DFT results

[DFT (LDA)] CaY2SnN [P4/mmm]: density of states within about 0.2 eV of the Fermi level = 0.406 states/eV per atom
[DFT-PBEsol] GaSr2BaO [P4/mmm]: density of states within about 0.2 eV of the Fermi level = 0.777 states/eV per atom, shear modulus (Hill average) = 24.61 GPa, Young's modulus (Hill average) = 61.43 GPa, elastic constant C11 = 69.55 GPa, elastic constant C12 = 38.01 GPa, elastic constant C13 = 18.35 GPa
[HSEsol] Ti4CAs2N [P-3m1]: density of states within about 0.2 eV of the Fermi level = 0.372 states/eV per atom
[r2SCAN-L] Ga2Cu6N [Fm-3m] (remark: doubtful): density of states within about 0.2 eV of the Fermi level = 0.403 states/eV per atom
[r2SCAN+D3(BJ)] AlLa3O [Pm-3m], +1.12% shear strain between [110] and [001]: density of states within about 0.2 eV of the Fermi level = 0.585 states/eV per atom, energy relative to the unstrained cell = 0.344 meV/atom, shear stress = 0.404 GPa
[DFT (r2SCAN)] GeSi6C [R3m], +2.4% uniaxial strain along [1-100], other dimensions held: density of states within about 0.2 eV of the Fermi level = 0.037 states/eV per atom, energy relative to the unstrained cell = 5.975 meV/atom, uniaxial stress, positive in tension = 4.303 GPa
[v2-sregTM] RhMg2Sr [R3m]: density of states within about 0.2 eV of the Fermi level = 0.489 states/eV per atom, mean Fermi velocity = 5.066 10⁵ m/s
[DFT-PBEsol] β-molybdenum digermanide [I4/mmm]: density of states within about 0.2 eV of the Fermi level = 0.234 states/eV per atom, mean Fermi velocity = 3.989 10⁵ m/s, Drude plasma energy (mean over directions) = 2.539 eV, Drude plasma energy (in the basal plane) = 2.189 eV, Drude plasma energy (along c) = 3.124 eV, resistivity times mean free path, ρλ (mean over directions) = 35.27 10⁻¹⁶ Ω m²
[DFT-PBEsol] NiTiC [P-62m]: density of states within about 0.2 eV of the Fermi level = 0.403 states/eV per atom, shear modulus (Hill average) = 144.5 GPa, Young's modulus (Hill average) = 369.7 GPa, elastic constant C11 = 461.6 GPa, elastic constant C12 = 186.0 GPa, elastic constant C13 = 195.3 GPa
[DFT-PBEsol] Ag3Co2Ti3 [P-62m]: density of states within about 0.2 eV of the Fermi level = 0.635 states/eV per atom, shear modulus (Hill average) = 63.84 GPa, Young's modulus (Hill average) = 168.5 GPa, elastic constant C11 = 266.4 GPa, elastic constant C12 = 117.7 GPa, elastic constant C13 = 93.63 GPa
[DFT (LDA)] CuNb [P4/mmm], on the lattice of NbPt: density of states within about 0.2 eV of the Fermi level = 0.978 states/eV per atom, mean Fermi velocity = 4.788 10⁵ m/s
[DFT (r2SCAN)] ordered CuS0.8Te0.2 [R3m]: density of states within about 0.2 eV of the Fermi level = 0.776 states/eV per atom
[DFT (LDA)] CoB [Pnma], -0.8% biaxial strain in the (001) plane: density of states within about 0.2 eV of the Fermi level = 0.198 states/eV per atom
[HISS] PdPtHf2 [Amm2]: density of states within about 0.2 eV of the Fermi level = 0.429 states/eV per atom, mean Fermi velocity = 4.163 10⁵ m/s
[MS2] Ga5IrY [P4/mmm]: density of states within about 0.2 eV of the Fermi level = 0.271 states/eV per atom
[DFT (LDA)] PbSnGe4 [Imm2], +4.5% shear strain between [010] and [100]: density of states within about 0.2 eV of the Fermi level = 0.164 states/eV per atom, energy relative to the unstrained cell = 3.263 meV/atom, shear stress = 0.854 GPa
[DFT (r2SCAN)] VZrHfN3 [P3m1] (remark: not the ground state; doubtful): density of states within about 0.2 eV of the Fermi level = 0.504 states/eV per atom, Drude plasma energy (mean over directions) = 5.510 eV, Drude plasma energy (in the basal plane) = 5.561 eV, Drude plasma energy (along c) = 5.407 eV, resistivity times mean free path, ρλ (mean over directions) = 8.741 10⁻¹⁶ Ω m², resistivity times mean free path, ρλ (in the basal plane) = 7.829 10⁻¹⁶ Ω m²
[r2SCAN-L] Ni2Re [Cmcm]: density of states within about 0.2 eV of the Fermi level = 0.769 states/eV per atom
[HISS] Al3Mg [I4/mmm], on the lattice of VAl3: density of states within about 0.2 eV of the Fermi level = 0.293 states/eV per atom, mean Fermi velocity = 14.19 10⁵ m/s
[PBEsol+D3(BJ)] PbSi2CGe2 [P3m1], +3% biaxial strain in the (11-20) plane: density of states within about 0.2 eV of the Fermi level = 0.088 states/eV per atom, energy relative to the unstrained cell = 19.50 meV/atom, mean in-plane stress, positive in tension = 4.959 GPa
[DFT (r2SCAN)] Al3Ni2Rh [P-3m1]: density of states within about 0.2 eV of the Fermi level = 0.540 states/eV per atom, Drude plasma energy (mean over directions) = 6.287 eV, Drude plasma energy (in the basal plane) = 6.223 eV, Drude plasma energy (along c) = 6.413 eV, resistivity times mean free path, ρλ (mean over directions) = 8.082 10⁻¹⁶ Ω m², resistivity times mean free path, ρλ (in the basal plane) = 8.325 10⁻¹⁶ Ω m²
[DFT-PBEsol] GaSbNP [P3m1], on the lattice of GaAlNP: density of states within about 0.2 eV of the Fermi level = 0.247 states/eV per atom
[rSCAN] TiAuAl [P-6m2]: density of states within about 0.2 eV of the Fermi level = 0.722 states/eV per atom, mean Fermi velocity = 3.326 10⁵ m/s, energy relative to the F-43m structure = 4.76 meV/atom
[DFT (r2SCAN)] V2Hf2CN3 [Pmm2]: density of states within about 0.2 eV of the Fermi level = 0.368 states/eV per atom, spin polarisation near the Fermi level = 47.41 %
[optPBE-vdW] CdPdPt [C2/m]: density of states within about 0.2 eV of the Fermi level = 0.563 states/eV per atom
[MS-PBEl] InCuAg2 [Imm2]: density of states within about 0.2 eV of the Fermi level = 0.284 states/eV per atom, mean Fermi velocity = 12.48 10⁵ m/s
[r2SCAN+D3(BJ)-ATM] Sc4Au3Al [R-3m], at 3 GPa: density of states within about 0.2 eV of the Fermi level = 0.611 states/eV per atom
[DFT-PBEsol] AlFe2Mo [Fm-3m] (remark: not the ground state): density of states within about 0.2 eV of the Fermi level = 0.928 states/eV per atom, mean Fermi velocity = 1.866 10⁵ m/s, spin polarisation near the Fermi level = 80.82 %, largest spin moment on one atom = 0.449 μB
[DFT (r2SCAN)] Cu5Pt3 [R-3m] (remark: doubtful): density of states within about 0.2 eV of the Fermi level = 0.429 states/eV per atom
[DFT (r2SCAN)] ZrSc2O [Cmmm]: density of states within about 0.2 eV of the Fermi level = 0.882 states/eV per atom, mean Fermi velocity = 3.041 10⁵ m/s, Drude plasma energy (mean over directions) = 3.924 eV, resistivity times mean free path, ρλ (mean over directions) = 11.62 10⁻¹⁶ Ω m²
[DFT-PBEsol] WTa3 [Immm]: density of states within about 0.2 eV of the Fermi level = 0.935 states/eV per atom, mean Fermi velocity = 5.117 10⁵ m/s, Drude plasma energy (mean over directions) = 7.152 eV, resistivity times mean free path, ρλ (mean over directions) = 6.169 10⁻¹⁶ Ω m²
[hybrid DFT (HSE06)] ZrGe5O3 [P31m]: density of states within about 0.2 eV of the Fermi level = 0.328 states/eV per atom